With ωB97X-D3(BJ), we obtain for the proton-transfer transition state of the gas-phase ligand exchange SnCl4 + CH3CH(CH3)OH → Sn(CH3CH(CH3)O)Cl3 + HCl (reaction path with spin multiplicity 1) a breaking Sn–Cl bond length of 2.87 Å, a MBO of the breaking Sn–Cl bond of 0.38, a breaking H–O bond length of 1.34 Å, a MBO of the breaking H–O bond of 0.26, a forming Sn–O bond length of 1.99 Å and a Mayer's bond order for the nascent tin-oxygen bond of 0.71.

Calculations on the abstraction saddle point of the gas-phase reaction SnCl4 + SiCl3 → SnCl3 + SiCl4 (S = 1/2 pathway) with ωB97X-D3(BJ) yield a breaking Sn–Cl bond length of 2.40 Å, a MBO of the breaking Sn–Cl bond of 0.77, a forming Si–Cl bond length of 2.59 Å and a Mayer's bond order for the nascent silicon-chlorine bond of 0.40.